Within finite-field PBEsol, those unreacted Si-H bonds that were held in place (8 per cell) around the step SiH2Cl2(g) → SiH2Cl* + Cl* (at two bonded surface atoms (bare Si and bare Si)) on Si(110) slab with H atoms on the remaining surface sites (computational cell 1.3 nm² in area) (remark: not checked against measurements; the product may have lower forms; each bond is taken as a local mode) is found to have a total stretching-mode intensity IIR after the reaction step (surface-normal field) of 35 km/mol.
Within finite-field PBEsol, those unreacted O-H bonds that were held in place (4 per cell) around the step O-H* + Si2Cl6 → O-Si(SiCl3)Cl2* + HCl (SiCl3 = trichlorosilyl) on a-SiO2 (4.1 OH/nm²) (computational cell 1.5 nm² in area) (remark: not checked against measurements; one small patch, and a learned potential made the glass; each bond is taken as a local mode) is found to have a total integrated IR intensity of their stretching bands before the step (out-of-plane polarization) of 33 km/mol.